Computed values

r2SCAN predicts that a nickel dopant on a gold site in Mg4La2PdAu (space group Amm2) (substitution level 1/4) has a lattice constant a of 8.290 Å, a lattice constant b of 4.419 Å, a lattice constant c of 10.47 Å, a mean distance from the doped site to its 9 nearest neighbours of 2.860 Å and a change in volume per atom of -1.248 %.

LDA gives a two-dimensional (2D) nanosheet of LiCdI3 (space group C2/m) (thickness of 2 layers) an ionization energy of 6.38 eV.

PBEsol gives MnCoFe6Pt2Ni6 (space group Cm) a formation energy of -0.01 eV/atom.

HSE06 predicts that a (110)-oriented surface of RhPt (space group I41/amd) (t_film = 9.5 Å) has a calculated band gap of 0.00 eV.

SOGGA11 predicts that an arsenic dopant on a nitrogen site in MgHf3N (space group Cmcm) (25% As doping) has a density of states within about 0.4 eV of the Fermi level of 0.561 states/eV per atom.

r2SCAN+rVV10 gives a neutral Nb vacancy (next to 12 Nb and 2 V) in Nb7V (space group I4/mmm) (32-atom cell, V-rich) a formation energy of 3.10 eV.

PBEsol gives a (11-20)-oriented surface of ZnMoF6 (space group R-3) (t_film = 7.8 Å) a largest spin moment on one atom of 1.632 μB.

LDA predicts that a lead dopant on a tin site in Ti2SnN (space group P63/mmc) (substitution level 1/8) (remark: doubtful: it includes the strain energy of another functional's geometry) has a substitution energy of 0.46 eV.

r2SCAN gives a (100)-oriented surface of ordered AlP0.6As0.4 (space group C2) (t_film = 8.8 Å) an electron affinity of 4.64 eV.

HSE06 gives a phosphorus dopant on a selenium site (site 2 of 2) in a sheet of ordered MoS0.5SeTe0.5 (substitution level 1/12) (remark: doubtful) an electron affinity of 4.51 eV.

HSE06 predicts that the (10-11) surface of Fe3Ga2 (space group R-3m) (6.7 Å film) has a work function of 4.24 eV.

LDA gives LaGa3Al (space group I4mm) a density of states within about 0.2 eV of the Fermi level of 0.375 states/eV per atom.